Crystal; Space group; System; Theory; Remark; Result
carbon-doped AlP (F-43m) with a dopant concentration of 3.8×10²⁰ atoms/cm³ (1.56% of the aluminum replaced); -; periodic array of neutral dopants, at the undoped r2SCAN lattice, no spin-orbit coupling; TASK on r2SCAN geometries; "not checked against measurements; one dopant per cell can't show mixed charge states"; number of free carriers per dopant in the host's bands 0.00
Ge (germanium); -; substitutional Ga dopant neighboring a H interstitial defect, at the measured lattice, charge 0, Cs but nearly C3v symmetry, local vibrational mode: the 3rd highest of 3; r²SCAN; less sure, as it changed much with one k-point; harmonic wavenumber 318 cm-1
argutite (germania); -; Os-on-Ge substitution, net spin 2 μB at charge 0 and 1 μB at charge -1; HISS; such values missed their lab check; "vertical photoionization energy (electron release from charge -1) 1.55 eV; vertical emission energy if radiative (hole capture at charge -1) 3.49 eV"
monoclinic HfO2; P21/c; Nb on Hf's site next to interstitial H, charge -1, spin 1/2, about C1 symmetry, nucleus: Hf with 7 O at 2.01 to 2.27 Å, 3.9 Å from the atom with the most spin; HSE; "hardly checked against measurements for such a metal; the isotropic part lacks core polarization"; "isotropic ¹⁷⁷Hf hyperfine coupling a 5.77 MHz; axial ¹⁷⁷Hf hyperfine coupling b (A∥ = a + 2b) 0.37 MHz"